Computed values

[r²SCAN+rVV10] glassy SiO₂ of low density, one H2 molecule, guest at the saddle point in one glass model's migration bottleneck, inside a ring with 8 Si and 8 O members, centred 2.79 Å from the nearest atom before gas insertion, tightest contact H to O 2.58 Å (remark: the glass is a bond-switching model): molecular Bader charge = 0.00 e, bond length of the molecule = 0.744 angstrom, maximum displacement d_max of any glass atom = 0.07 angstrom, glass strain energy = 0.00 eV